Calculated properties

Ti6InGa (P-6m2) by DFT (PBEsol) -> stiffness matrix element C33 238.4 GPa, stiffness matrix element C44 46.99 GPa, Hill-averaged Poisson ratio 0.317, longitudinal wave velocity of the polycrystalline aggregate 5.689 km s⁻¹, vt (polycrystal) 2.945 km s⁻¹, ΘD (elastic) 384.6 K
Mg2Pd3As (R-3m) by DFT (PBEsol) -> stiffness matrix element C33 227.2 GPa, stiffness matrix element C44 38.06 GPa, Hill-averaged Poisson ratio 0.339, longitudinal wave velocity of the polycrystalline aggregate 4.957 km s⁻¹, vt (polycrystal) 2.445 km s⁻¹, ΘD (elastic) 321.7 K
Ca2Ag8ZnHg (P-6m2) by DFT (PBEsol) -> stiffness matrix element C33 148.6 GPa, stiffness matrix element C44 27.08 GPa, Hill-averaged Poisson ratio 0.330, longitudinal wave velocity of the polycrystalline aggregate 3.833 km s⁻¹, vt (polycrystal) 1.931 km s⁻¹, ΘD (elastic) 236.7 K
Ga5AlSb4As2 (P3m1) by DFT (PBEsol) -> stiffness matrix element C33 109.8 GPa, stiffness matrix element C44 27.47 GPa, Hill-averaged Poisson ratio 0.269, estimated Vickers hardness (empirical correlation) 4.391 GPa, longitudinal wave velocity of the polycrystalline aggregate 4.215 km s⁻¹, vt (polycrystal) 2.369 km s⁻¹
AgMg2GaSe4 (I-42m) by r2SCAN meta-GGA -> stiffness matrix element C33 62.89 GPa, stiffness matrix element C44 24.58 GPa, Hill-averaged Poisson ratio 0.351, longitudinal wave velocity of the polycrystalline aggregate 4.172 km s⁻¹, vt (polycrystal) 1.997 km s⁻¹, ΘD (elastic) 227.1 K
Co1 P1 Rh1 (#129) by DFT (PBEsol) -> stiffness matrix element C33 498.5 GPa, stiffness matrix element C44 73.37 GPa, Hill-averaged Poisson ratio 0.340, longitudinal wave velocity of the polycrystalline aggregate 6.475 km s⁻¹, vt (polycrystal) 3.191 km s⁻¹, ΘD (elastic) 471.2 K
Cu3 In1 Se2 Sn1 (#166) by DFT (PBEsol) -> stiffness matrix element C33 123.8 GPa, stiffness matrix element C44 22.28 GPa, Hill-averaged Poisson ratio 0.329, longitudinal wave velocity of the polycrystalline aggregate 3.342 km s⁻¹, vt (polycrystal) 1.688 km s⁻¹, ΘD (elastic) 213.1 K
Hf3 Sc2 Zn1 (#123) by HSE06 hybrid DFT -> stiffness matrix element C33 119.5 GPa, stiffness matrix element C44 55.50 GPa, Hill-averaged Poisson ratio 0.294, longitudinal wave velocity of the polycrystalline aggregate 4.022 km s⁻¹, vt (polycrystal) 2.173 km s⁻¹, ΘD (elastic) 258.4 K
SrAgAuGe2 (I-4m2) by DFT (PBEsol) -> stiffness matrix element C33 129.1 GPa, stiffness matrix element C44 39.27 GPa, Hill-averaged Poisson ratio 0.308, longitudinal wave velocity of the polycrystalline aggregate 3.783 km s⁻¹, vt (polycrystal) 1.993 km s⁻¹, ΘD (elastic) 241.1 K
BaInO6I (P312) by DFT (PBEsol) -> stiffness matrix element C33 92.76 GPa, stiffness matrix element C44 32.20 GPa, Hill-averaged Poisson ratio 0.321, longitudinal wave velocity of the polycrystalline aggregate 4.846 km s⁻¹, vt (polycrystal) 2.490 km s⁻¹, ΘD (elastic) 329.1 K
CsNa2CuO2 (I4/mmm) by DFT (PBEsol) -> stiffness matrix element C33 54.53 GPa, stiffness matrix element C44 2.20 GPa, Hill-averaged Poisson ratio 0.398
Co1 Ge1 Ta1 (#129) by DFT (PBEsol) -> stiffness matrix element C33 420.4 GPa, stiffness matrix element C44 76.82 GPa, Hill-averaged Poisson ratio 0.309, longitudinal wave velocity of the polycrystalline aggregate 5.312 km s⁻¹, vt (polycrystal) 2.794 km s⁻¹, ΘD (elastic) 387.6 K
Ca1 Ge2 Y1 Zn2 (#164) by HSEsol -> stiffness matrix element C33 74.88 GPa, stiffness matrix element C44 42.05 GPa, Hill-averaged Poisson ratio 0.219, longitudinal wave velocity of the polycrystalline aggregate 4.919 km s⁻¹, vt (polycrystal) 2.950 km s⁻¹, ΘD (elastic) 354.9 K
La1 Pd3 Si1 (#99) by DFT (PBEsol) -> stiffness matrix element C33 193.2 GPa, stiffness matrix element C44 52.97 GPa, directionally averaged bare plasma frequency 4.147 eV, basal-plane Drude plasma energy ħω_p 3.598 eV, Drude ħω_p (c-axis component) 5.071 eV, direction-averaged ρλ 15.31 10⁻¹⁶ Ω m²
K2GaO2F (P-3m1) by DFT (PBEsol) -> stiffness matrix element C33 186.7 GPa, stiffness matrix element C44 46.98 GPa, Hill-averaged Poisson ratio 0.309, longitudinal wave velocity of the polycrystalline aggregate 5.818 km s⁻¹, vt (polycrystal) 3.056 km s⁻¹, ΘD (elastic) 428.2 K
Cu1 In3 Lu1 (#107) by DFT (PBEsol) -> stiffness matrix element C33 126.3 GPa, stiffness matrix element C44 28.96 GPa, directionally averaged bare plasma frequency 4.287 eV, basal-plane Drude plasma energy ħω_p 4.817 eV, Drude ħω_p (c-axis component) 2.955 eV, direction-averaged ρλ 23.37 10⁻¹⁶ Ω m²
In2 Ni4 P1 Sb1 Ti4 (#82) by DFT (PBEsol) -> stiffness matrix element C33 246.5 GPa, stiffness matrix element C44 70.89 GPa, Hill-averaged Poisson ratio 0.278, longitudinal wave velocity of the polycrystalline aggregate 5.880 km s⁻¹, vt (polycrystal) 3.263 km s⁻¹, ΘD (elastic) 429.9 K
B2 Nb1 O6 Rb1 (#148) by N12 -> stiffness matrix element C33 27.14 GPa, stiffness matrix element C44 9.76 GPa, Hill-averaged Poisson ratio 0.249, longitudinal wave velocity of the polycrystalline aggregate 4.925 km s⁻¹, vt (polycrystal) 2.846 km s⁻¹, ΘD (elastic) 397.2 K
Al1 O1 Zr6 (#148) by DFT (PBEsol) -> stiffness matrix element C33 207.8 GPa, stiffness matrix element C44 34.05 GPa, Hill-averaged Poisson ratio 0.343, longitudinal wave velocity of the polycrystalline aggregate 5.152 km s⁻¹, vt (polycrystal) 2.518 km s⁻¹, ΘD (elastic) 314.7 K
C1 Hf1 O1 Zr1 (#160) by DFT (PBEsol) -> stiffness matrix element C33 435.4 GPa, stiffness matrix element C44 87.97 GPa, directionally averaged bare plasma frequency 2.012 eV, basal-plane Drude plasma energy ħω_p 2.185 eV, Drude ħω_p (c-axis component) 1.611 eV, direction-averaged ρλ 47.34 10⁻¹⁶ Ω m²
C3 Nb5 Ta1 (#146) by DFT (PBEsol) -> stiffness matrix element C33 447.9 GPa, stiffness matrix element C44 66.63 GPa, Hill-averaged Poisson ratio 0.329, longitudinal wave velocity of the polycrystalline aggregate 6.324 km s⁻¹, vt (polycrystal) 3.195 km s⁻¹, ΘD (elastic) 444.8 K
B1 Ca1 Rh2 Zn2 (#123) by DFT (PBEsol) -> stiffness matrix element C33 189.7 GPa, stiffness matrix element C44 44.96 GPa, directionally averaged bare plasma frequency 4.115 eV, basal-plane Drude plasma energy ħω_p 4.038 eV, Drude ħω_p (c-axis component) 4.265 eV, direction-averaged ρλ 15.59 10⁻¹⁶ Ω m²
copper(I) tetrabromoaluminate (#82) by DFT-LDA -> stiffness matrix element C33 32.35 GPa, stiffness matrix element C44 16.14 GPa, Hill-averaged Poisson ratio 0.250, longitudinal wave velocity of the polycrystalline aggregate 2.705 km s⁻¹, vt (polycrystal) 1.562 km s⁻¹, ΘD (elastic) 173.3 K
Al2 N2 Ru1 Ti3 (#156) by DFT (PBEsol) -> stiffness matrix element C33 301.6 GPa, stiffness matrix element C44 105.3 GPa, Hill-averaged Poisson ratio 0.249, longitudinal wave velocity of the polycrystalline aggregate 7.484 km s⁻¹, vt (polycrystal) 4.324 km s⁻¹, ΘD (elastic) 609.1 K
Ga1 Hf2 Mn3 (#166) by DFT (PBEsol) -> stiffness matrix element C33 311.7 GPa, stiffness matrix element C44 88.91 GPa, Hill-averaged Poisson ratio 0.312, longitudinal wave velocity of the polycrystalline aggregate 5.188 km s⁻¹, vt (polycrystal) 2.711 km s⁻¹, ΘD (elastic) 374.2 K
Nb1 P4 Ta1 W2 (#187) by DFT (PBEsol) -> stiffness matrix element C33 473.7 GPa, stiffness matrix element C44 208.4 GPa, Hill-averaged Poisson ratio 0.245, longitudinal wave velocity of the polycrystalline aggregate 6.269 km s⁻¹, vt (polycrystal) 3.642 km s⁻¹, ΘD (elastic) 489.7 K
KNa3Pt2H4 (P-4m2) by DFT (PBEsol) -> stiffness matrix element C33 26.20 GPa, stiffness matrix element C44 5.04 GPa, Hill-averaged Poisson ratio 0.325, longitudinal wave velocity of the polycrystalline aggregate 2.667 km s⁻¹, vt (polycrystal) 1.359 km s⁻¹, ΘD (elastic) 171.9 K
La1 N1 Sn1 (#129) by HSE06 hybrid DFT -> stiffness matrix element C33 35.84 GPa, stiffness matrix element C44 0.67 GPa, Hill-averaged Poisson ratio 0.402
Ag2 Cd1 O4 (#88) by DFT (PBEsol) -> stiffness matrix element C33 203.9 GPa, stiffness matrix element C44 43.67 GPa, Hill-averaged Poisson ratio 0.338, longitudinal wave velocity of the polycrystalline aggregate 4.831 km s⁻¹, vt (polycrystal) 2.390 km s⁻¹, ΘD (elastic) 346.6 K
Pd2 Ru1 Sc3 (#123) by HSE06 hybrid DFT -> stiffness matrix element C33 167.3 GPa, stiffness matrix element C44 50.48 GPa, Hill-averaged Poisson ratio 0.326, longitudinal wave velocity of the polycrystalline aggregate 5.218 km s⁻¹, vt (polycrystal) 2.652 km s⁻¹, ΘD (elastic) 341.9 K
V7Ir (I4/mmm) by DFT (PBEsol) -> stiffness matrix element C33 368.5 GPa, stiffness matrix element C44 65.35 GPa, Hill-averaged Poisson ratio 0.341, longitudinal wave velocity of the polycrystalline aggregate 6.187 km s⁻¹, vt (polycrystal) 3.039 km s⁻¹, ΘD (elastic) 432.9 K
PtSnTe3S (P3m1) by r2SCAN+D3(BJ) -> stiffness matrix element C33 28.38 GPa, stiffness matrix element C44 9.05 GPa, Hill-averaged Poisson ratio 0.334